Computed values

O-precovered Rh(111) (11.9 O per nm²) with adsorbed O2 (supercell area of 1.01 nm²) was studied in rev-vdW-DF2, where its closest O(ads)–Rh(surf) contact equals 1.99 Å and its intra-adsorbate O–O bond length equals 1.38 Å.